Calculated properties

AlFe6Ge (space group P-6m2), FM spin arrangement by GGA-PBEsol -> lattice parameter a 5.080 Å, cell length c 4.123 Å, crystal density 7.834 g/cm3, mean nearest-neighbor separation 2.475 Å
Fe2Si (space group P-3m1), uniaxially strained by +1.6% along [0001] by GGA-PBEsol -> lattice parameter a 3.871 Å, cell length c 4.854 Å, crystal density 7.371 g/cm3, mean nearest-neighbor separation 2.359 Å, shortest bond length from Fe to its first coordination sphere 2.340 Å, longest Fe bond length in the first coordination shell 2.442 Å; vs experiment: unstrained Fe2Si (hexagonal, P-3m1): a = 4.05, c = 5.09 Å; unstrained Fe2Si (phase not stated): density 7 g/cm³
LaMg6Ca (space group P-6m2) by GGA-PBEsol -> lattice parameter a 6.834 Å, cell length c 5.250 Å, crystal density 2.540 g/cm3, mean nearest-neighbor separation 3.258 Å
Pb4Ni3Pt2 (space group P3m1), under 6 GPa pressure by r²SCAN -> lattice parameter a 4.253 Å, cell length c 10.42 Å, crystal density 14.20 g/cm3, mean nearest-neighbor separation 2.600 Å, shortest bond length from Ni to its first coordination sphere 2.465 Å, longest Ni bond length in the first coordination shell 2.810 Å
AlCo2Nd2 (space group Immm), under 5 GPa pressure by GGA-PBEsol -> lattice parameter a 4.120 Å, cell parameter along the b axis 5.347 Å, cell length c 7.736 Å, crystal density 8.445 g/cm3, mean nearest-neighbor separation 2.561 Å, shortest bond length from Co to its first coordination sphere 2.461 Å
Ni2Co3IrRu2 (space group Pmmm), (001) plane strained biaxially by -1.5% by GGA-PBEsol -> lattice parameter a 3.522 Å, cell parameter along the b axis 3.550 Å, cell length c 7.324 Å, crystal density 12.49 g/cm3, mean nearest-neighbor separation 2.499 Å, shortest bond length from Ni to its first coordination sphere 2.497 Å
In2Ir (space group Fddd), uniaxially strained by -0.75% along [100] by r²SCAN -> lattice parameter a 5.319 Å, cell parameter along the b axis 9.925 Å, cell length c 18.11 Å, crystal density 11.72 g/cm3, mean nearest-neighbor separation 2.730 Å, shortest bond length from In to its first coordination sphere 2.704 Å
WZnPb2O6 (space group I4/m) by HSE -> lattice parameter a 5.619 Å, cell length c 8.115 Å, crystal density 9.844 g/cm3, mean nearest-neighbor separation 2.078 Å, shortest bond length from W to its first coordination sphere 1.919 Å, longest W bond length in the first coordination shell 1.923 Å
CoAl3 (space group P63/mmc), +1.5% uniaxial strain along [0001] by r²SCAN -> lattice parameter a 4.109 Å, cell length c 7.613 Å, crystal density 4.173 g/cm3, mean nearest-neighbor separation 2.435 Å, shortest bond length from Al to its first coordination sphere 2.372 Å, longest Al bond length in the first coordination shell 2.710 Å
MoSrPO2 (space group P4/mmm), under 16 GPa pressure by r²SCAN -> lattice parameter a 3.932 Å, cell length c 4.629 Å, crystal density 5.719 g/cm3, mean nearest-neighbor separation 2.199 Å, shortest bond length from Sr to its first coordination sphere 2.781 Å, longest Sr bond length in the first coordination shell 3.037 Å
Mg3Sn3Se2Te4 (space group C2/m), +1% uniaxial strain along [001] by HSE -> lattice parameter a 18.56 Å, cell parameter along the b axis 4.266 Å, cell length c 8.725 Å, crystal density 5.437 g/cm3, mean nearest-neighbor separation 2.902 Å, shortest bond length from Te to its first coordination sphere 2.942 Å
PtCuNb16 (space group Cmmm), (010) plane strained biaxially by +0.8% by r²SCAN -> lattice parameter a 10.01 Å, cell parameter along the b axis 13.66 Å, cell length c 4.635 Å, crystal density 9.145 g/cm3, mean nearest-neighbor separation 2.785 Å, shortest bond length from Pt to its first coordination sphere 2.818 Å
AlCu3Ni3Ir (space group R3m) by r²SCAN -> lattice parameter a 4.050 Å, cell length c 19.77 Å, crystal density 10.39 g/cm3, mean nearest-neighbor separation 2.436 Å
Ag2Cu4Pt (space group Imm2), +3.6% uniaxial strain along [100] by r²SCAN -> lattice parameter a 2.862 Å, cell parameter along the b axis 3.368 Å, cell length c 20.06 Å, crystal density 11.42 g/cm3, mean nearest-neighbor separation 2.581 Å, shortest bond length from Ag to its first coordination sphere 2.644 Å
Mo3NbSe6Te2 (space group P3m1) by r²SCAN+D3(BJ) -> lattice parameter a 3.398 Å, cell length c 26.40 Å, crystal density 6.980 g/cm3, mean nearest-neighbor separation 2.579 Å, shortest bond length from Mo to its first coordination sphere 2.534 Å, longest Mo bond length in the first coordination shell 2.706 Å
Sb2Te3 (space group P-3m1), uniaxially strained by +1% along [1-100] by HSE06+D3 -> lattice parameter a 4.272 Å, cell length c 10.55 Å, crystal density 6.276 g/cm3, mean nearest-neighbor separation 3.011 Å, shortest bond length from Te to its first coordination sphere 2.976 Å, longest Te bond length in the first coordination shell 3.149 Å; vs experiment: unstrained Sb2Te3 (trigonal, R-3m): density 6.505 g/cm³